low quartz (silica), Sn-Mg pair (Sn_Si–Mg_Si), in its lowest form at each charge
functional: HSE06 hybrid DFT
remark: the supercell may bias an open shell's anisotropy; not checked against measurements
dΔE_f/dε for (001) in-plane biaxial strain (positive in tension), q = -1, ε_F = 0 at the VBM: -112 meV/%
strain derivative of the defect formation energy for uniaxial stress along [100] (tensile strain positive), charge state -1, E_F at the VBM, minimum over defect orientations: -80 meV/%
maximum strain derivative of the defect formation energy over orientations, uniaxial tension along [100], charge state -1, Fermi level at the VBM: -33 meV/%